Simulation summary

According to rev-vdW-DF2, adsorbed cyclo[CCH<sub>2</sub>CH<sub>2</sub>CHCHCH<sub>2</sub>CH<sub>2</sub>CH] on θ-phase CuAl<sub>2</sub>(101) with Al/Cu termination has a shortest bond from adsorbate C to surface Al of 2.00 Å, a shortest bond from adsorbate C to surface Cu of 2.22 Å and a longest C-C bond length within the adsorbate of 1.55 Å.
At the rev-vdW-DF2 level, CH3CH(CH3)NCHCHNC(CH3)CH3 adsorbed on Al-terminated Ni2Al3(10-11) shows a shortest bond from adsorbate C to surface Al of 2.11 Å, a shortest bond from adsorbate N to surface Al of 1.98 Å, a longest C-C bond length within the adsorbate of 1.53 Å and a longest C-N bond length within the adsorbate of 1.53 Å.
At the rev-vdW-DF2 level, tmm adsorbed on Al-terminated NiAl(100) (tmm: trimethylenemethane) shows a shortest bond from adsorbate C to surface Al of 2.12 Å and a longest C-C bond length within the adsorbate of 1.46 Å.
According to rev-vdW-DF2, CH<sub>2</sub>NH on the Al-terminated (110) surface of D0₂₃ ZrAl<sub>3</sub> has a shortest bond from adsorbate C to surface Al of 2.01 Å, a shortest bond from adsorbate N to surface Al of 1.89 Å, a shortest bond from adsorbate N to surface Zr of 2.46 Å, a C-H bond length within the adsorbate of 1.10 Å, a C-N bond length within the adsorbate of 1.49 Å and a N-H bond length within the adsorbate of 1.03 Å.
According to rev-vdW-DF2, CCHCHCC* on Al/Co-terminated CoAl(110) precovered with 13.2 Al*/nm² (surface cell area 0.91 nm²) has a shortest bond from adsorbate C to surface Al of 1.97 Å, a longest C-C bond length within the adsorbate of 1.44 Å and a longest C-H bond length within the adsorbate of 1.10 Å.
At the rev-vdW-DF2 level, CCOH* on Al/Cu-terminated η2-CuAl(001), Miller indices in the b < c < a setting shows a shortest bond from adsorbate C to surface Al of 1.94 Å, a shortest bond from adsorbate C to surface Cu of 1.99 Å, a shortest bond from adsorbate O to surface Al of 1.92 Å, a C-C bond length within the adsorbate of 1.36 Å, a C-O bond length within the adsorbate of 1.53 Å and a O-H bond length within the adsorbate of 0.99 Å.
At the rev-vdW-DF2 level, CH3 adsorbed on Al-terminated γ-TiAl(110) precovered with 17.5 Al per nm² (surface cell area 1.37 nm²) shows a shortest bond from adsorbate C to surface Al of 2.00 Å and a C-H bond length within the adsorbate of 1.10 Å.